Calculated properties

formula, space group, functional, remark, result, experiment
KPaO₃, R3̄c, r²SCANh, -, calculated least direct gap 4.48 eV; calculated band gap with spin-orbit coupling 3.78 eV; density 6.47 g/cm³; energy above competing phases -63 meV/atom, -
CaMnSiS4, Cmcm, HSE06 hybrid DFT, -, calculated least direct gap 2.86 eV, -
Sc₂SiI₂, R3̄m, HSE06+D3, -, calculated least direct gap 0.93 eV; density 4.67 g/cm³; energy above competing phases 26 meV/atom, -
HfS₂, P6₃/mmc, HSE06+D3, -, calculated least direct gap 1.62 eV; density 6.34 g/cm³; energy above competing phases 238 meV/atom, "HfS2 (hexagonal, P-3m1): density = 6.03 g/cm³ (theoretical density)"
Li3TlF6, R3, HSE06 hybrid DFT, -, calculated least direct gap 5.25 eV, -
MgCdSb4, F222, HSE06 hybrid DFT, -, calculated least direct gap 1.17 eV, -
YSi₈O, R3̄m, HSE06 hybrid DFT, -, calculated least direct gap 2.03 eV, -
TlTbTe₂, R3̄m, HSE06 hybrid DFT, 4f levels left out, calculated least direct gap 1.90 eV; calculated band gap with spin-orbit coupling 0.84 eV, -
Rb₃ReO₅, P3̄, r2SCAN meta-GGA, -, calculated least direct gap 3.25 eV, -
Al2SiO5, Pnnm, HSE06 hybrid DFT, -, calculated least direct gap 6.86 eV; density 3.15 g/cm³; energy above competing phases -3 meV/atom, "band gap = 9.2 eV (andalusite, 300 K, normal-incidence specular reflectance), density = 3.15 g/cm³ (andalusite, printed as specific gravity)"
CaO₂, C2/c, HSE06 hybrid DFT, -, calculated least direct gap 5.27 eV, -
Li₂CaSn₂Te₄, R3m, r²SCANh, -, calculated least direct gap 1.32 eV; calculated band gap with spin-orbit coupling 1.09 eV; density 5.02 g/cm³; energy above competing phases 30 meV/atom, -